Relaxed structures from a DFT study of an O vacancy near the interface of orthorhombic HfO2(100) on amorphous SiO2

They can include metastable forms and reference structures, such as a clean host or a free molecule. Learned potentials proposed many of the starting structures, and made any amorphous part.

A periodic cell (Hf50O173Si37, charge -2), relaxed in r2SCAN:
260
Lattice="11.2608 0 0 0.0512 11.2991 0 0 0 25.829" pbc="T T T"
O 11.178 10.205 0.031
O 2.88 5.998 0.122
O 6.723 1.062 0.175
O 4.944 7.633 0.184
O 7.256 8.83 0.229
O 9.289 1.909 0.295
O 0.372 6.76 0.288
O 4.844 4.113 0.435
O 2.469 10.909 0.362
Hf 2.416 1.838 0.942
Hf 9.101 4.11 0.974
Hf 1.111 4.967 0.999
Hf 3.563 9.288 1.084
Hf 11.278 8.559 1.182
Hf 4.629 5.871 1.269
Hf 6.837 10.658 1.27
Hf 10.446 0.607 1.444
Hf 5.885 2.783 1.387
Hf 8.214 7.364 1.386
O 8.789 10.701 1.73
O 4.236 1.565 1.762
O 10.9 3.669 1.844
O 6.577 6.156 1.841
O 1.881 8.4 1.873
O 0.99 1.067 2.441
O 7.707 3.291 2.427
O 2.051 3.369 2.439
O 5.326 10.022 2.375
O 9.917 7.881 2.534
O 3.231 5.541 2.636
O 8.892 5.577 2.551
O 4.183 7.846 2.61
O 6.47 0.986 2.743
O 11.028 10.176 2.667
O 0.756 6.099 2.913
O 7.506 8.646 2.934
O 5.325 3.967 3.038
O 3.042 10.639 2.997
O 9.806 1.602 3.105
Hf 4.604 0.481 3.602
Hf 0.308 2.815 3.626
Hf 7.079 5.071 3.643
Hf 2.466 7.29 3.621
Hf 9.287 9.636 3.712
Hf 5.67 8.541 3.944
Hf 7.954 1.787 4.035
Hf 3.464 4.044 4.026
Hf 10.319 6.261 4.02
Hf 1.293 10.819 3.991
O 5.836 6.48 4.434
O 3.546 1.952 4.458
O 10.357 4.208 4.489
O 1.291 8.734 4.486
O 8.117 11.027 4.51
O 0.558 1.267 5.021
O 7.304 3.537 5.031
O 9.582 8.053 5.022
O 5.093 10.303 4.997
O 2.792 5.793 5.102
O 1.722 3.521 5.209
O 8.489 5.77 5.156
O 3.956 8.047 5.198
O 10.724 10.31 5.252
O 6.236 1.262 5.359
O 6.977 8.768 5.608
O 9.197 1.997 5.706
O 4.691 4.221 5.723
O 0.24 6.495 5.701
O 2.521 11.042 5.695
Hf 2.349 1.797 6.304
Hf 9.128 4.04 6.279
Hf 4.615 6.317 6.259
Hf 0.127 8.593 6.291
Hf 6.893 10.807 6.279
Hf 10.38 0.61 6.633
Hf 8.16 7.372 6.552
Hf 3.699 9.649 6.598
Hf 5.873 2.843 6.689
Hf 1.432 5.1 6.673
O 6.467 6.162 7.035
O 10.971 3.957 7.129
O 1.981 8.544 7.122
O 4.154 1.702 7.208
O 8.682 10.778 7.175
O 0.914 1.096 7.596
O 7.664 3.401 7.639
O 9.929 7.902 7.595
O 5.457 10.193 7.634
O 3.232 5.639 7.691
O 4.363 7.925 7.747
O 8.832 5.649 7.774
O 11.028 10.16 7.846
O 2.057 3.378 7.924
O 6.509 1.162 8.046
O 7.55 8.497 8.173
O 9.793 1.761 8.285
O 0.867 6.268 8.307
O 5.297 3.942 8.423
O 3.149 10.757 8.381
Hf 7.016 5.205 8.862
Hf 2.606 7.424 8.858
Hf 9.174 9.66 8.927
Hf 4.767 0.618 9.028
Hf 0.192 2.881 8.962
Hf 10.29 6.372 9.155
Hf 5.752 8.66 9.224
Hf 1.291 10.791 9.187
Hf 8.007 1.913 9.352
Hf 3.509 4.048 9.381
O 5.791 6.589 9.638
O 1.301 8.732 9.666
O 10.406 4.411 9.752
O 8.379 11.252 9.934
O 3.66 2.017 10.049
O 0.693 1.246 10.125
O 7.416 3.712 10.241
O 9.736 8.091 10.187
O 2.8 5.833 10.279
O 8.45 5.977 10.33
O 3.95 8.161 10.341
O 5.302 10.407 10.268
O 10.746 10.336 10.402
O 1.631 3.565 10.529
O 7.375 8.991 10.578
O 6.359 1.43 10.846
O 9.517 2.259 10.799
O 0.17 6.537 11.028
O 4.801 4.456 11.095
O 2.336 10.919 11.06
Hf 4.492 6.515 11.439
Hf 0.238 8.637 11.443
Hf 9.116 4.256 11.534
Hf 2.188 1.701 11.554
Hf 10.126 0.531 11.662
Hf 8.344 7.512 11.73
Hf 6.946 10.736 11.682
Hf 1.387 5.209 11.873
Hf 6.184 3.185 12.046
O 6.362 6.896 12.098
O 1.927 8.47 12.359
O 8.473 0.147 12.58
O 10.891 4.038 12.578
Hf 3.312 9.854 12.584
O 0.374 1.61 12.684
O 7.999 3.183 12.714
O 2.516 3.361 12.915
O 8.486 5.79 12.921
O 3.162 6.011 12.924
O 9.917 8.145 12.885
O 10.988 10.314 12.969
O 3.202 0.728 13.1
O 4.608 8.269 13.066
O 7.265 8.994 13.057
O 5.408 10.887 13.117
Si 6.137 7.908 13.425
O 5.28 2.255 13.486
Si 0.05 2.897 13.682
O 0.87 5.952 13.706
Si 4.648 0.849 13.864
Si 10.337 9.265 14.018
Si 7.245 5.384 14.115
Si 2.319 6.157 14.353
Si 2.094 3.417 14.518
O 2.709 9.91 14.47
O 6.584 6.944 14.627
O 10.188 2.315 14.698
O 0.303 8.673 14.881
O 9.156 9.614 15.085
O 2.633 4.797 15.198
O 2.555 7.419 15.323
Si 1.848 8.886 15.334
O 8.273 5.177 15.44
O 4.642 0.761 15.508
O 2.599 2.252 15.517
O 0.138 0.226 15.946
Si 10.59 1.617 16.1
Si 3.907 1.921 16.383
O 9.374 7.407 16.442
O 4.787 3.29 16.526
Si 9.145 5.821 16.609
Si 9.069 8.981 16.589
O 9.176 1.292 16.808
O 10.543 5.01 16.838
O 1.655 9.486 16.852
O 0.206 2.63 17.038
Si 0.414 10.471 17.175
O 7.277 3.092 17.253
O 7.617 9.209 17.348
O 10.268 9.679 17.449
Si 5.841 3.683 17.674
O 3.531 1.469 17.912
Si 8.415 2.179 17.914
Si 10.828 3.834 17.921
O 5.952 5.259 18.06
O 8.517 5.609 18.085
O 0.707 0.073 18.487
O 9.519 3.142 18.623
Si 6.928 8.941 18.814
O 7.712 1.13 18.908
Si 7.202 5.852 18.938
O 5.386 2.911 19.024
O 0.518 4.371 19.114
O 5.315 9.087 19.119
O 7.177 7.42 19.243
Si 4.157 1.923 19.341
O 1.119 6.928 19.593
O 7.653 9.94 19.856
Si 0.183 10.99 19.945
O 9.836 0.004 19.971
Si 8.253 0.098 20.016
O 4.728 0.644 20.134
O 0.438 9.415 20.074
Si 1.02 5.429 20.212
O 7.322 5.072 20.343
O 3.171 2.661 20.415
O 2.969 8.702 20.363
Si 1.422 8.237 20.507
Si 4.576 8.797 20.555
O 2.499 5.1 20.761
O 0.8 0.52 21.143
O 4.936 4.429 21.198
O 5.126 7.46 21.293
O 7.873 0.719 21.43
Si 3.427 3.954 21.389
Si 6.465 4.62 21.627
O 0.103 5.483 21.561
Si 4.602 0.217 21.695
O 4.945 9.939 21.651
O 0.968 7.904 22.028
O 7.092 3.23 22.143
O 3.139 0.468 22.257
Si 1.582 0.699 22.53
Si 7.121 1.656 22.464
O 5.622 1.07 22.62
O 6.45 5.774 22.772
Si 0.407 6.559 22.756
Si 5.423 7.034 22.834
O 3.225 3.751 22.988
O 1.301 2.165 23.152
O 4.051 6.691 23.591
O 10.326 6.69 23.638
O 1.198 10.89 23.638
O 6.147 8.227 23.685
O 8.031 1.491 23.788
O 1.595 6.189 23.774
Si 2.445 2.869 24.112
Si 2.786 6.941 24.611
O 3.281 1.745 24.891
O 2.631 8.468 25.115
Si 10.16 6.405 25.243
Si 5.874 8.676 25.201
Si 1.154 11.055 25.231
Si 7.899 1.937 25.301
O 1.86 3.574 25.499
O 10.659 4.769 25.523
O 5.207 10.098 25.596
O 7.402 3.43 25.66
O 0.596 1.223 25.753
O 8.611 5.865 25.781
O 9.666 7.957 25.819

A periodic cell (Hf50O173Si37, charge -2), relaxed in r2SCAN:
260
Lattice="11.2608 0 0 0.0512 11.2991 0 0 0 25.829" pbc="T T T"
O 11.174 10.2 0.025
O 2.884 5.996 0.113
O 6.715 1.064 0.172
O 4.947 7.626 0.181
O 7.255 8.835 0.225
O 9.285 1.913 0.303
O 0.374 6.763 0.282
O 4.844 4.116 0.411
O 2.463 10.905 0.369
Hf 2.405 1.832 0.949
Hf 9.095 4.114 0.971
Hf 1.114 4.973 1.004
Hf 3.561 9.285 1.082
Hf 11.269 8.557 1.183
Hf 4.624 5.862 1.27
Hf 6.827 10.66 1.27
Hf 10.439 0.604 1.442
Hf 5.875 2.787 1.375
Hf 8.205 7.367 1.381
O 8.779 10.704 1.726
O 4.227 1.573 1.764
O 10.894 3.675 1.843
O 6.573 6.16 1.832
O 1.876 8.402 1.863
O 0.976 1.067 2.441
O 7.691 3.294 2.416
O 2.037 3.364 2.438
O 5.315 10.026 2.375
O 8.88 5.578 2.55
O 9.901 7.885 2.531
O 3.194 5.541 2.612
O 4.175 7.843 2.607
O 6.461 0.991 2.735
O 11.016 10.176 2.663
O 0.734 6.107 2.908
O 7.492 8.649 2.931
O 5.302 3.996 3.01
O 3.033 10.644 3.003
O 9.794 1.603 3.104
Hf 4.599 0.486 3.607
Hf 0.291 2.819 3.625
Hf 7.064 5.079 3.636
Hf 2.452 7.293 3.613
Hf 9.273 9.641 3.711
Hf 5.658 8.544 3.947
Hf 7.942 1.788 4.027
Hf 3.442 4.049 4.014
Hf 10.297 6.266 4.016
Hf 1.281 10.82 3.989
O 5.82 6.485 4.424
O 3.531 1.956 4.455
O 10.339 4.211 4.486
O 1.27 8.733 4.473
O 8.097 11.029 4.504
O 0.543 1.271 5.022
O 7.287 3.537 5.01
O 9.562 8.058 5.02
O 5.074 10.303 5.002
O 2.771 5.793 5.084
O 1.702 3.524 5.203
O 8.469 5.779 5.16
O 3.939 8.047 5.193
O 10.71 10.318 5.248
O 6.213 1.261 5.34
O 6.96 8.773 5.616
O 9.181 2 5.713
O 4.677 4.227 5.697
O 0.219 6.496 5.695
O 2.495 11.039 5.699
Hf 2.337 1.8 6.301
Hf 9.1 4.049 6.275
Hf 4.59 6.316 6.254
Hf 0.108 8.587 6.281
Hf 6.874 10.814 6.282
Hf 10.372 0.621 6.624
Hf 8.139 7.381 6.567
Hf 3.672 9.643 6.6
Hf 5.85 2.845 6.674
Hf 1.402 5.102 6.664
O 6.442 6.182 7.027
O 10.939 3.953 7.134
O 1.958 8.514 7.103
O 8.683 10.784 7.149
O 4.139 1.69 7.198
O 0.901 1.108 7.604
O 7.643 3.392 7.604
O 9.919 7.894 7.591
O 5.434 10.189 7.636
O 3.189 5.65 7.668
O 8.801 5.649 7.787
O 4.326 7.922 7.75
O 11.031 10.166 7.827
O 2.038 3.383 7.906
O 6.497 1.15 8.02
O 7.541 8.519 8.199
O 9.792 1.737 8.34
O 0.812 6.23 8.325
O 5.247 3.959 8.368
O 3.122 10.753 8.376
Hf 6.983 5.196 8.851
Hf 2.568 7.405 8.858
Hf 9.224 9.651 8.875
Hf 4.76 0.602 9.023
Hf 0.197 2.902 8.959
Hf 10.245 6.294 9.204
Hf 5.714 8.646 9.22
Hf 1.273 10.815 9.188
Hf 7.998 1.859 9.34
Hf 3.49 4.043 9.372
O 5.732 6.576 9.626
O 1.284 8.746 9.63
O 10.301 4.331 9.795
O 8.33 11.17 9.896
O 3.631 2.006 10.019
O 0.628 1.254 10.148
O 7.279 3.648 10.139
O 9.687 8.07 10.169
O 2.752 5.817 10.271
O 5.214 10.374 10.281
O 8.342 5.935 10.385
O 3.905 8.152 10.357
O 10.728 10.321 10.393
O 1.597 3.551 10.531
O 7.223 8.913 10.664
O 6.33 1.31 10.781
O 9.306 2.205 10.983
O 0.174 6.56 11.009
O 4.759 4.421 11.063
O 2.296 10.908 11.064
Hf 4.464 6.48 11.409
Hf 0.258 8.636 11.417
Hf 2.189 1.694 11.564
Hf 8.841 4.196 11.629
Hf 10.136 0.508 11.676
Hf 8.351 7.535 11.723
Hf 6.909 10.686 11.677
Hf 6.137 3.079 11.904
Hf 1.302 5.179 11.866
O 6.378 6.677 12.133
O 1.933 8.453 12.345
Hf 3.361 9.809 12.504
O 8.469 0.015 12.57
O 10.737 4.005 12.622
O 0.383 1.619 12.69
O 9.938 8.281 12.818
O 2.511 3.333 12.919
O 3.103 5.96 12.887
O 3.309 0.728 13.033
O 4.62 8.125 13.05
O 11.059 10.403 13.007
O 8.757 6.026 13.072
O 5.405 10.72 13.142
O 7.272 8.803 13.151
O 7.141 4.24 13.329
Si 6.133 7.712 13.417
O 5.591 2.035 13.496
Si 0.015 2.893 13.681
O 0.822 5.925 13.708
Si 4.733 0.759 13.854
Si 10.374 9.331 14
Si 7.665 5.513 14.167
Si 2.286 6.136 14.323
O 2.764 9.89 14.398
Si 2.076 3.402 14.513
O 6.556 6.679 14.623
O 10.163 2.285 14.707
O 0.326 8.69 14.855
O 9.195 9.631 15.094
O 2.613 4.788 15.186
O 2.557 7.405 15.275
Si 1.885 8.89 15.274
O 4.634 0.714 15.503
O 2.618 2.248 15.505
O 8.438 5.137 15.543
O 0.18 0.228 15.94
Si 10.609 1.601 16.105
Si 3.931 1.903 16.357
O 4.844 3.261 16.494
O 9.414 7.42 16.464
Si 9.124 9.006 16.596
Si 9.276 5.845 16.72
O 9.215 1.261 16.845
O 1.721 9.495 16.798
O 0.231 2.626 17.025
O 10.673 5.057 16.951
Si 0.484 10.467 17.158
O 7.327 3.079 17.26
O 7.67 9.221 17.358
O 10.338 9.677 17.448
Si 5.88 3.663 17.66
O 3.546 1.482 17.895
Si 8.456 2.167 17.936
Si 10.901 3.805 17.967
O 6.017 5.243 18.035
O 8.591 5.612 18.155
O 0.778 0.056 18.48
O 9.566 3.133 18.634
Si 6.962 8.945 18.817
O 7.739 1.136 18.938
O 5.403 2.911 19.01
Si 7.235 5.845 18.952
O 5.347 9.086 19.115
O 0.597 4.288 19.174
O 7.199 7.416 19.227
Si 4.167 1.927 19.329
O 1.134 6.888 19.59
O 7.685 9.936 19.867
Si 0.228 10.968 19.928
O 9.932 11.291 19.93
Si 8.299 0.09 20.025
O 0.469 9.389 20.047
O 4.731 0.642 20.117
Si 1.061 5.399 20.241
O 2.993 8.664 20.347
O 3.186 2.667 20.406
O 7.336 5.074 20.359
Si 1.442 8.207 20.494
Si 4.598 8.783 20.546
O 2.544 5.112 20.798
O 0.832 0.489 21.139
O 4.97 4.39 21.215
O 5.16 7.452 21.287
O 7.95 0.706 21.449
Si 3.454 3.94 21.405
Si 6.493 4.606 21.647
O 0.125 5.459 21.573
O 4.949 9.934 21.636
Si 4.619 0.214 21.679
O 0.976 7.89 22.014
O 7.142 3.219 22.146
O 3.166 0.478 22.261
Si 1.604 0.69 22.531
Si 7.164 1.642 22.462
O 5.661 1.058 22.586
O 6.465 5.764 22.784
Si 0.415 6.552 22.757
Si 5.438 7.027 22.835
O 3.244 3.733 23
O 1.311 2.157 23.145
O 4.057 6.688 23.577
O 10.332 6.69 23.633
O 1.217 10.882 23.638
O 6.153 8.226 23.684
O 8.047 1.471 23.8
O 1.604 6.188 23.772
Si 2.447 2.859 24.12
Si 2.798 6.94 24.605
O 3.277 1.732 24.899
O 2.644 8.468 25.104
Si 10.161 6.405 25.24
Si 5.872 8.673 25.201
Si 1.153 11.05 25.232
Si 7.898 1.935 25.306
O 1.858 3.569 25.501
O 10.658 4.772 25.521
O 7.401 3.43 25.648
O 5.203 10.095 25.593
O 0.589 1.217 25.749
O 8.609 5.867 25.776
O 9.663 7.956 25.814

A periodic cell (Hf50O173Si37, charge -2), relaxed in r2SCAN:
260
Lattice="11.2608 0 0 0.0512 11.2991 0 0 0 25.829" pbc="T T T"
O 11.187 10.217 0.028
O 2.885 6.011 0.136
O 6.719 1.088 0.157
O 4.953 7.646 0.191
O 7.261 8.842 0.229
O 9.291 1.925 0.296
O 0.376 6.772 0.294
O 4.855 4.138 0.427
O 2.475 10.923 0.363
Hf 2.425 1.85 0.938
Hf 9.103 4.13 0.976
Hf 1.117 4.974 0.988
Hf 3.577 9.313 1.095
Hf 11.289 8.574 1.184
Hf 4.639 5.888 1.274
Hf 6.845 10.685 1.251
Hf 10.452 0.62 1.438
Hf 5.893 2.805 1.379
Hf 8.223 7.387 1.393
O 8.797 10.711 1.718
O 4.249 1.587 1.75
O 10.9 3.688 1.843
O 6.585 6.178 1.849
O 1.893 8.414 1.873
O 0.995 1.09 2.433
O 7.714 3.315 2.426
O 2.055 3.396 2.418
O 5.346 10.041 2.364
O 9.929 7.899 2.541
O 3.245 5.563 2.645
O 8.895 5.599 2.561
O 4.194 7.869 2.621
O 6.493 1.008 2.713
O 11.035 10.194 2.664
O 0.761 6.11 2.921
O 5.333 3.988 3.035
O 7.521 8.65 2.952
O 3.057 10.657 2.985
O 9.813 1.617 3.103
Hf 4.634 0.506 3.596
Hf 0.313 2.841 3.618
Hf 7.082 5.099 3.649
Hf 2.474 7.304 3.622
Hf 9.297 9.653 3.72
Hf 7.962 1.808 4.02
Hf 3.466 4.064 4.022
Hf 10.319 6.282 4.025
Hf 5.684 8.557 3.952
Hf 1.308 10.838 3.978
O 3.527 1.968 4.423
O 10.345 4.22 4.492
O 5.844 6.494 4.45
O 1.301 8.751 4.484
O 8.118 11.051 4.492
O 0.558 1.287 5.008
O 7.316 3.56 5.037
O 9.588 8.076 5.037
O 5.1 10.312 4.969
O 2.795 5.813 5.109
O 1.716 3.546 5.191
O 8.489 5.803 5.181
O 3.968 8.055 5.209
O 10.741 10.334 5.246
O 6.204 1.292 5.279
O 6.982 8.774 5.638
O 9.182 2.01 5.731
O 4.697 4.245 5.713
O 0.239 6.51 5.705
O 2.517 11.05 5.685
Hf 2.348 1.809 6.268
Hf 9.127 4.071 6.287
Hf 4.61 6.337 6.276
Hf 0.147 8.605 6.284
Hf 6.885 10.849 6.267
Hf 10.379 0.623 6.62
Hf 5.892 2.866 6.645
Hf 8.155 7.402 6.59
Hf 3.684 9.643 6.601
Hf 1.436 5.128 6.675
O 4.172 1.714 7.13
O 10.969 3.967 7.128
O 6.463 6.187 7.072
O 1.98 8.497 7.125
O 8.711 10.755 7.128
O 0.906 1.14 7.583
O 9.955 7.908 7.611
O 5.438 10.191 7.554
O 7.669 3.415 7.658
O 3.231 5.642 7.696
O 8.825 5.659 7.8
O 4.347 7.925 7.788
O 11.07 10.181 7.829
O 6.566 1.135 7.892
O 2.085 3.381 7.871
O 0.846 6.221 8.345
O 7.574 8.502 8.278
O 9.806 1.757 8.362
O 5.301 3.898 8.424
O 3.117 10.77 8.353
Hf 4.773 0.655 8.916
Hf 0.274 2.875 8.899
Hf 6.992 5.2 8.886
Hf 2.614 7.401 8.913
Hf 9.27 9.675 8.891
Hf 10.255 6.389 9.187
Hf 1.298 10.799 9.223
Hf 7.982 1.87 9.292
Hf 5.748 8.616 9.271
Hf 3.502 4.03 9.382
O 5.732 6.506 9.679
O 1.303 8.727 9.666
O 10.334 4.308 9.798
O 8.357 11.208 9.866
O 3.566 1.968 9.973
O 0.61 1.256 10.118
O 5.314 10.428 10.062
O 9.648 8.104 10.2
O 7.358 3.687 10.303
O 2.786 5.798 10.289
O 8.447 5.937 10.365
O 3.964 8.122 10.429
O 10.75 10.301 10.389
O 6.212 1.434 10.5
O 1.603 3.544 10.478
O 7.084 8.839 10.871
O 0.123 6.518 11.004
O 9.109 2.16 11.135
O 4.684 4.272 11.144
O 2.271 10.919 11.11
Hf 9.079 4.226 11.443
Hf 4.449 6.456 11.531
Hf 0.262 8.6 11.472
Hf 2.145 1.682 11.55
Hf 9.995 0.379 11.687
Hf 6.662 10.825 11.668
Hf 8.261 7.514 11.829
Hf 6.035 2.949 11.921
Hf 1.291 5.14 11.861
O 6.414 6.344 12.139
O 1.945 8.406 12.367
O 10.796 3.912 12.546
O 8.488 10.915 12.503
Hf 3.313 9.904 12.647
O 0.321 1.504 12.662
O 5.242 10 12.685
O 2.307 3.312 12.931
O 8.82 5.732 12.944
O 2.963 5.855 12.871
O 9.925 8.167 12.861
O 3.438 0.79 12.985
O 6.118 1.142 12.998
O 11.037 10.31 12.973
O 7.505 3.713 13.154
O 4.646 7.53 13.379
Si 11.233 2.776 13.646
Si 6.165 7.122 13.612
O 7.37 8.155 13.58
Si 4.702 1.609 13.746
O 0.708 5.914 13.684
Si 10.307 9.283 13.998
Si 7.875 5.039 14.08
Si 2.166 6.126 14.319
O 2.7 9.909 14.528
O 10.069 2.198 14.633
Si 1.945 3.383 14.557
O 6.564 5.865 14.614
O 0.251 8.691 14.893
O 9.144 9.665 15.077
O 2.463 4.781 15.201
O 2.44 7.376 15.294
Si 1.804 8.872 15.334
O 4.795 1.16 15.369
O 8.77 4.865 15.425
O 2.522 2.264 15.574
O 0.046 0.216 15.974
Si 10.49 1.605 16.086
O 9.317 7.374 16.297
Si 3.908 2.075 16.369
Si 9.042 8.959 16.538
O 4.662 3.513 16.616
Si 9.303 5.807 16.637
O 9.078 1.347 16.821
O 1.607 9.459 16.862
O 0.111 2.664 16.976
O 10.727 5.178 17.085
Si 0.365 10.44 17.175
O 7.205 3.186 17.254
O 7.59 9.139 17.313
O 10.229 9.618 17.449
Si 5.783 3.801 17.727
O 3.593 1.502 17.876
Si 8.354 2.275 17.918
Si 10.871 3.833 17.984
O 8.453 5.629 17.986
O 5.917 5.362 18.157
O 0.68 0.049 18.48
O 9.487 3.223 18.605
Si 6.931 8.935 18.801
O 7.691 1.247 18.958
Si 7.233 5.899 18.966
O 5.392 2.959 19.051
O 5.312 9.001 19.092
O 0.581 4.222 19.221
Si 4.179 1.941 19.329
O 7.292 7.457 19.321
O 1.08 6.864 19.596
O 7.594 10.022 19.783
Si 0.165 10.961 19.938
O 9.87 11.291 19.929
Si 8.241 0.148 19.996
O 4.742 0.647 20.102
O 0.425 9.382 20.058
O 7.38 5.076 20.347
Si 1.042 5.373 20.252
O 2.957 8.642 20.327
O 3.193 2.67 20.413
Si 1.403 8.193 20.483
Si 4.562 8.752 20.53
O 2.538 5.117 20.788
O 0.777 0.487 21.144
O 4.97 4.44 21.204
O 5.124 7.437 21.298
O 7.91 0.709 21.446
Si 3.464 3.956 21.394
Si 6.502 4.625 21.626
O 0.128 5.435 21.602
O 4.925 9.922 21.599
Si 4.605 0.204 21.658
O 0.965 7.88 22.012
O 7.108 3.223 22.135
O 3.141 0.462 22.218
Si 1.587 0.691 22.514
Si 7.13 1.648 22.458
O 5.632 1.048 22.587
O 6.483 5.78 22.771
Si 0.418 6.547 22.768
Si 5.436 7.026 22.84
O 3.255 3.743 22.989
O 1.317 2.163 23.129
O 4.071 6.677 23.609
O 10.334 6.699 23.642
O 1.216 10.892 23.637
O 6.149 8.233 23.683
O 8.034 1.497 23.788
O 1.609 6.199 23.788
Si 2.453 2.866 24.102
Si 2.803 6.95 24.621
O 3.283 1.742 24.885
O 2.648 8.479 25.115
Si 10.165 6.421 25.248
Si 5.879 8.685 25.2
Si 1.164 11.067 25.228
Si 7.905 1.957 25.296
O 1.866 3.582 25.483
O 10.661 4.783 25.52
O 5.215 10.111 25.586
O 0.601 1.234 25.745
O 7.413 3.452 25.654
O 8.617 5.885 25.79
O 9.674 7.974 25.822
